Computed values

Ca₃Mg₄Ge₄ (calcium magnesium germanide) [Immm] by r²SCAN => reflectance at 450 nm 62 %, reflectance at 550 nm 53 %, reflectance at 633 nm 50 %, reflectance at 650 nm 49 %